Formula	Space group	Functional	Volume per atom [Å^3/atom]
Ga2SbS4	I4/m, No. 87	r2SCAN	23.9
Sr3Li	Pm-3m, No. 221	PBEsol	45.2